Q: What does DFT (PBEsol) give for interphase-boundary diffusion of H along the coincidence-matched Mo(110)/Ru(0001) interface (15:16 coincidence cell, rotation angle 24.7°, Ru strained by 3% and 0.9%) (remark: the same calculation in r2SCAN missed its lab check; an idealized interface)?
A: The Em of interstitial H along [-111] is 0.55 eV and the Em of interstitial H along [1-12] is 0.55 eV.